Calculated properties

r²SCAN on HSE06 geometries gives the Be_Al–Si_Al complex in AlN (aluminum nitride) (charge +1, spin 1/2, about Cs symmetry, nucleus: Al with 4 N at 1.89 to 1.90 Å, 2.84 Å from the atom with the most spin) (remark: the isotropic part lacks core polarization) a ²⁷Al isotropic hyperfine coupling constant of 7.16 MHz and a ²⁷Al anisotropic hyperfine constant b (A∥ = a + 2b) of 0.39 MHz. HSE predicts that the Hf_Al–Si_Al complex in α-Al2O3 (space group R-3c) (charge -1, spin 1/2, about C3 symmetry, nucleus: Al with 6 O at 1.84 to 1.99 Å, 3.23 Å from the atom with the most spin, mean of 3 alike) (remark: this charge is never the stable one; the isotropic part lacks core polarization) has a ²⁷Al isotropic hyperfine coupling constant of -3.81 MHz and a ²⁷Al anisotropic hyperfine constant b (A∥ = a + 2b) of 0.54 MHz.